Computed values

ZnNiO2 [Pmmm] by PET-OMat-S (machine-learned potential) -> K_0 189 GPa
In₃Ga₂AsSb₄ [R3m] by PET-OMAD-S (machine-learned potential) -> K_0 45 GPa
VW₃N₅ [Cm] by MACE-MPA-0 (machine-learned potential) (remark: doubtful: it relaxed to a cell whose proportions differ from the given one's by over 8%) -> K_0 235 GPa
Ta₃CrW₂C₃ [P3m1] by r2SCAN -> K_0 286 GPa